{"compound": "Ga2InN3", "space_group": "#31", "system": "Cd dopant on an In site (Cd(In)), substitution level 1/4", "method": "SevenNet-0 (machine-learned potential)", "substitution energy [eV]": 1.68}
{"compound": "LaIr2Al3", "space_group": "Cmcm", "system": "(110) surface, 12.3 Å film", "method": "DFT-r2SCAN", "surface energy [J/m²]": 1.66}
{"compound": "Al3V5(100)", "space_group": "#139", "system": "5.5 Å thick", "method": "DFT-PBEsol", "density of states within about 0.2 eV of the Fermi level [states/eV per atom]": 0.913}
{"compound": "Pb4S3Te", "space_group": "#6", "system": "Sb dopant on a Pb site (Sb(Pb)) (site 1 of 4), substitution level 1/16", "method": "DFT-r2SCAN", "remark": "doubtful: it includes the strain energy of another functional's geometry", "substitution energy [eV]": 1.50}
{"compound": "NbCs2SeCl5(100)", "space_group": "#107", "system": "7.3 Å thick", "method": "DFT-HSE06", "mean distance to the nearest neighbour [Å]": 2.655, "distance between the film's outermost nuclei [Å]": 6.945, "shortest distance between two atoms [Å]": 2.313}
{"compound": "Ga2InAsSb2", "space_group": "#156", "system": "Sn dopant on a Sb site (Sn(Sb)) (next to 1 Ga and 3 In), substitution level 1/8", "method": "DFT-r2SCAN", "density of states within about 0.4 eV of the Fermi level [states/eV per atom]": 0.110}
{"compound": "WCo2Si3", "space_group": "#115", "system": "neutral Co on the Si site (Co(Si)) (site 2 of 3), periodic cell with 24 atoms", "method": "DFT-HSE06", "remark": "doubtful: the moment doesn't fit the electron count, so bands are partly filled on this k-mesh", "computed gap between filled and empty levels [eV]": 0.000, "net spin moment of the cell [μB]": 2.75, "largest spin moment on one atom [μB]": 2.328}
{"compound": "Sr3Ga3Al2", "space_group": "P21/m", "system": "neutral Ga vacancy (9-fold site), 32-atom cell, from the pure elements", "method": "DFT-PBEsol", "formation energy [eV]": 1.36}
{"compound": "Ga3InN3As(010)", "space_group": "#8", "system": "3.5 Å thick", "method": "r2SCAN+D4", "ionization energy [eV]": 5.63}
{"compound": "Al5P3As2", "system": "(010) film, approx. thickness: 8 Å, orientation: {110} (parent cubic basis), substitution: N for outermost As", "method": "DFT-HSE06", "electron affinity [eV]": 3.64}
{"compound": "Rh3Ir3Pu2B4", "space_group": "#191", "system": "neutral B vacancy (V(B)) (next to 6 Ir), periodic cell with 24 atoms", "method": "DFT-PBEsol", "mean outward shift of the defect site's first shell of neighbours [Å]": -0.032, "largest shift of a host atom [Å]": 0.114}
{"compound": "Pt4La4Sr", "system": "(100) film, slab thickness of about 10 Å, indexed in the ordered cell, La atoms nearest the surface replaced with Sc", "method": "DFT-PBEsol", "density of states within about 0.2 eV of the Fermi level [states/eV per atom]": 0.717}
{"compound": "Cu3AgSr2P4", "space_group": "#21", "system": "Ni dopant on a Cu site (Ni(Cu)) (5-fold site), substitution level 1/9", "method": "r2SCAN+rVV10", "substitution energy [eV]": -0.76}
{"compound": "La4B2O4N", "space_group": "Cm", "method": "TPSS", "remark": "doubtful: it includes the strain energy of another functional's geometry", "energy of mixing from La4B2N5 and La4B2O5 in the C2/m structure [meV/atom]": -41.61}
{"compound": "Al3Ga3AsSb5", "space_group": "#156", "system": "Cd dopant on a Ga site (Cd(Ga)) (site 2 of 3), substitution level 1/12", "method": "DFT-HSE06", "remark": "doubtful", "computed widest gap near the Fermi level [eV]": 0.583, "net spin moment of the cell [μB]": 0.000, "largest spin moment on one atom [μB]": 0.000}
{"compound": "SnSb3(0001)", "space_group": "#166", "system": "11.0 Å thick", "method": "DFT-HSE06", "remark": "doubtful: it includes the strain energy of another functional's geometry", "surface energy [J/m²]": 0.24}
{"compound": "Fe2LuSi2", "space_group": "#139", "system": "neutral Si vacancy (V(Si)), periodic cell with 25 atoms", "method": "DFT-r2SCAN", "remark": "doubtful", "density of states within about 0.4 eV of the Fermi level [states/eV per atom]": 0.575, "spin polarisation near the Fermi level [%]": 9.80, "net spin moment of the cell [μB]": 3.296, "largest spin moment on one atom [μB]": 2.290}
{"compound": "Al3GaP2As2", "space_group": "#38", "system": "neutral P on the Ga site (P(Ga)), 32 atoms per supercell, pure elements as reference", "method": "DFT-HSE06", "remark": "doubtful: it includes the strain energy of another functional's geometry", "formation energy [eV]": 3.09}
{"compound": "In2GeSTe2(11-20)", "space_group": "#156", "system": "8.3 Å thick", "method": "DFT-HSE06", "remark": "doubtful: it includes the strain energy of another functional's geometry", "surface energy [J/m²]": 0.03}
{"compound": "Ru2Lu3Ge3(010)", "space_group": "#63", "system": "10.5 Å thick", "method": "DFT-r2SCAN", "computed band gap [eV]": 0.00}
{"compound": "GaAl2InP2Sb2", "space_group": "#1", "method": "DFT-HSE06", "hole mass (harmonic mean over directions) [m_e]": 0.216}
{"compound": "InZn3Ag3(0001)", "space_group": "#176", "system": "9.3 Å thick", "method": "DFT-HSE06", "work function [eV]": 4.39}
{"compound": "ZnYPS", "space_group": "#166", "system": "sheet, 1 ML", "method": "rVV10", "computed band gap [eV]": 0.98}
{"compound": "La2AuZnSi2", "space_group": "P-6m2", "system": "(11-20) surface, 6.4 Å film", "method": "HSEsol", "density of states within about 0.2 eV of the Fermi level [states/eV per atom]": 0.407}